When monoclinic Mo2SnO5 (space group C2/c, No. 15) is calculated with r2SCAN+rVV10, the formation energy is -1.96 eV per atom.